DFT results

hexagonal Ti6Sn2Pt in P-62m by MGGAC => density of states within about 0.4 eV of the Fermi level 0.913 states/eV per atom
tetragonal BaVO2H in P4/mmm, neutral Ba vacancy, 30-atom cell by HSE06 => density of states within about 0.4 eV of the Fermi level 0.056 states/eV per atom, spin polarisation near the Fermi level 100 %, net spin moment of the cell 10 μB, largest spin moment on one atom 1.503 μB
monoclinic Sn2Ge5C in Pm, neutral Sn interstitial, 32-atom cell by HSE06 => density of states within about 0.4 eV of the Fermi level 0.148 states/eV per atom
6H-perovskite Ba3LaRu2O9, substitutional N impurity at the O site (6-fold site), 1 in 18 by PBEsol => density of states within about 0.4 eV of the Fermi level 0.372 states/eV per atom, spin polarisation near the Fermi level -39.32 %, net spin moment of the cell 4.997 μB, largest spin moment on one atom 0.868 μB
LaSnO in P4/nmm, N substituting for O, 1 in 8 by HSE12s (remark: doubtful) => density of states within about 0.4 eV of the Fermi level 0.258 states/eV per atom
CaPd2Au4 in I4/mmm, Cd substituting for Pd, 1 in 8 by vdW-DF2 => density of states within about 0.4 eV of the Fermi level 0.291 states/eV per atom
triclinic Ag4Al7 in P1 by r2SCAN => density of states within about 0.4 eV of the Fermi level 0.293 states/eV per atom
B2 CoSi by MS0 => density of states within about 0.4 eV of the Fermi level 0.190 states/eV per atom, spin polarisation near the Fermi level 0.23 %, largest spin moment on one atom 0.965 μB
rhombohedral Zr3NbS8 in R-3m by rVV10 => density of states within about 0.4 eV of the Fermi level 0.352 states/eV per atom, shear modulus (Hill average) 19.31 GPa, Young's modulus (Hill average) 49.93 GPa, elastic constant C11 130.5 GPa, elastic constant C12 28.02 GPa, elastic constant C13 13.99 GPa
monoclinic Ti5Mo3C2N2 in C2, substitutional P impurity at the C site (next to 3 Mo and 3 Ti), 1 in 6 by HSE06 => density of states within about 0.4 eV of the Fermi level 0.417 states/eV per atom
tetragonal RhAg8 in I4/mmm by r2SCAN+D3(BJ)-ATM => density of states within about 0.4 eV of the Fermi level 0.433 states/eV per atom
tetragonal Sc3In2Al in P4/mmm by LDA => density of states within about 0.4 eV of the Fermi level 0.804 states/eV per atom